When BiSbV2O8 (I-4) is calculated with r2SCAN+rVV10 (remark: doubtful: the cell and its end members may not have kept one structure), the mixing enthalpy with respect to I41/a BiVO$_{4}$ and I41/a SbVO$_{4}$ is 2.524 meV/atom.